Computed values

[r2SCAN on r2SCAN+rVV10 geometries] free-standing Hf0.5Zr0.5O2 slab (parent phase: polar orthorhombic Pca21, orientation: (001), cation layers: 6), polar axis c, Hf and Zr in alternate planes, at -1.5% biaxial strain, with 1 × (OH⁻ added on the positive face and H⁺ added on the negative face) per 26 Å² cell (remark: not checked against measurements; sensitive to the arrangement of H): E_vac(P+ face) − E_vac(P− face) = -0.46 eV